RPBE predicts that a Si dangling bond (backed by three C) near the interface of SiO2 on the polar faces of 4H-SiC (0.8 Å into the 4H-SiC from interface 1, the Si face, (0001), of 4H-SiC against SiO2, total charge 0, reaction: Si• + H2S → Si-SH + H) (remark: one path at one site in one model; more than one step, with one saddle converged; not checked against measurements) has a forward barrier of 1.72 eV.